First-principles data

binary-encounter-Bethe (BEB) theory on Hartree-Fock orbitals with an ωB97M-V threshold gives gaseous mmp (name: 1-methoxy-2-methyl-2-propoxyl radical) (remark: not checked against measurements) a total electron-impact ionization cross section at 70 eV of 15.1 Å², a total electron-impact ionization cross section at 100 eV of 15.1 Å², a total electron-impact ionization cross section at 200 eV of 12.4 Å², a total electron-impact ionization cross section at 500 eV of 7.50 Å² and a total electron-impact ionization cross section at 1000 eV of 4.59 Å².
r2SCAN+rVV10 gives a surface N atom (bonded to 3 Ga, and to Mo of the adsorbate; 0.1 Å above the adsorbate-free surface's top heavy atom; one of 2 alike) beside the adsorbed product of the step MoO2Cl2 → MoO2Cl* + Cl* on bare GaN(101̄0) surface (at a coverage of 1.01/nm²) (remark: the product may have lower forms) a shortest bond length N-Ga of 1.89 Å, a longest bond length N-Ga of 2.02 Å and a bond length N-Mo (to the adsorbate) of 2.31 Å.